Task: estimate the DD-PBE0 result for Ti_In (site 1 of 2) in Ag2In2SiSe6 (Cc, monoclinic) (1 out of 8).
Answer: calculated widest gap in the density of states around EF 1.297 eV, calculated occupied-unoccupied gap 1.297 eV, net spin magnetisation per cell 1 μ_B and highest spin magnetic moment among all atomic sites 0.883 μ_B
In experiments on undoped Ag2In2SiSe6 (Cc), the optical gap is 1.72 eV (single crystal, 200 K).

Task: estimate the LDA result for Bi_Sb in CdAlSbSe (R3m, rhombohedral) (1 out of 16).
Answer: calculated widest gap in the density of states around EF 0.320 eV and calculated occupied-unoccupied gap 0.320 eV